First-principles data

wurtzite gallium mononitride, silicon at the nitrogen position (SiN), charge 0, spin 1/2, about C1 symmetry, nucleus: Ga with 3 N at 1.91 to 1.93 Å and 1 Si at 2.31 Å, 2.31 Å from the atom with the most spin
functional: PBEsol on HSE06 geometries
remark: the isotropic part lacks core polarization
isotropic hyperfine parameter a(⁶⁹Ga): 188 MHz
⁶⁹Ga anisotropic hyperfine parameter b (A∥ = a + 2b): 57.6 MHz